formula; system; method; remark; acidity constant pK_a at 25 °C
aqueous reaction [Sc(C3H2O4)(H2O)4]+ + H2O ⇄ [Sc(C3H2O4)(OH)(H2O)4] + H+; ligand, in any protonation state: malonate; r2SCAN-D4/SMD//B3LYP-D4 with no outer waters and a literature proton hydration energy; "the same calculation in ωB97M-V/SMD missed its lab check; the method's mean absolute error on like measurements is 4.0 log units"; 4.7
formation of neutral [Sr(NO3)(OH)(H2O)6] plus H2O and H⁺ from the [Sr(NO3)(H2O)8]⁺ cation in water; ligand, in any protonation state: nitrate; PBE0-D3(BJ)/SMD//B3LYP-D4 with 12 explicit outer waters; "the same calculation in ωB97M-V/SMD missed its lab check; the method's mean absolute error on like measurements is 2.2 log units"; 10.8
reaction of [Y(C2H7O7P2)(H2O)6]²⁺ with H2O in water to give [Y(C2H6O7P2)(H2O)7]⁺ and H⁺; ligand, in any protonation state: 1-hydroxyethane-1,1-diphosphonate; r2SCAN-D4/SMD//B3LYP-D4 with no outer waters and a literature proton hydration energy; "the same calculation in ωB97M-V/SMD missed its lab check; the method's mean absolute error on like measurements is 4.0 log units"; -2.3
the aqueous equilibrium [Bi(C6H4O2)(H2O)3]⁺ ⇌ [Bi(C6H4O2)(OH)(H2O)2] + H⁺; ligand, in any protonation state: catecholate; ωB97M-V/C-PCM//B3LYP-D4 with no outer waters and a literature proton hydration energy; the same calculation in ωB97M-V/SMD missed its lab check; -2.8